Calculated properties

Task: estimate the r2SCAN on r2SCAN+rVV10 geometries result for intact adsorbed TaF5 on (2×2)-O_fcc/Ir(111) at θ_O = 0.25 (adsorbate coverage of 0.98 per nm²) (remark: a bond of the surface opens).
Answer: work function with the adsorbate 6.77 eV

Task: estimate the r2SCAN on r2SCAN+rVV10 geometries result for reacted Cl2 (split into 2 × Cl (on Pt)) on clean Pt(111) (adsorbate coverage of 0.94 per nm²) (remark: other products may be lower).
Answer: work function with the adsorbate 5.52 eV

Q: What does r2SCAN on r2SCAN+rVV10 geometries give for the adsorbed product of the step Co(C5H5)(CO)* → Co(C5H5)* + CO* (earlier: CoCp(CO)2 dissociates at its bond to CO) on bare Co(0001) (coverage 1.19 per nm²) (remark: the product may have lower forms)?
A: The work function with the adsorbate is 4.82 eV.

Q: What does r2SCAN on r2SCAN+rVV10 geometries give for the adsorbed product of the step N-H* + AlMe3 → N-AlMe2* + CH4 on TiN(111), with a full layer of NH in the places of the next N (coverage 1.08 per nm²) (remark: an idealized termination; the product may have lower forms)?
A: The work function with the adsorbate is 3.55 eV.